Calculated properties

crystal & symmetry & case & functional & nearest-neighbour Ta–Al distance, charge state +2 [Å] & nearest-neighbour Ta–Al distance, charge state +1 [Å] & nearest-neighbour Ta–Al distance, charge state 0 [Å] & nearest-neighbour Ta–Al distance, charge state -1 [Å] \\
\hline
InAl3As4 & P-43m & interstitial Ta, an ordered alloy & r2SCAN & 2.69 & 2.62 & 2.61 & 2.59 \\